the gas-phase dissociative ionization e⁻ + HfCpBr2 → HfBr2 + Cp⁺ + 2 e⁻ was studied in B2GP-PLYP-D3(BJ)//ωB97X-D3(BJ) (remark: not checked against measurements), where its E$_{th}$ (thermochemical, 0 K) equals 13.02 eV.

the gas-phase dissociative electron attachment e⁻ + InH(OtBu) → InH⁻ + OtBu was studied in r2SCAN-D4//ωB97X-D3(BJ) (remark: not checked against measurements), where its E$_{th}$ (thermochemical, 0 K) equals 1.55 eV.

Within ωB97M-V//ωB97X-D3(BJ), the gas-phase DEA reaction SnCl$_4$(PH$_3$) + e⁻ → SnCl$_3$(PH$_3$) + Cl⁻ (remark: not checked against measurements) is found to have an E$_{th}$ (thermochemical, 0 K) of -0.11 eV.

the gas-phase dissociative electron attachment e⁻ + PH2(SiH3) → PH2⁻ + SiH3 was studied in PBE0-D3(BJ)//ωB97X-D3(BJ) (remark: not checked against measurements), where its E$_{th}$ (thermochemical, 0 K) equals 1.81 eV.